SrErCuS₃ [Cmcm] was studied in DFT (r2SCAN), where its elastic constant (C44) equals 0.6 GPa, its elastic constant (C55) equals 38.9 GPa and its elastic constant (C66) equals 47.9 GPa.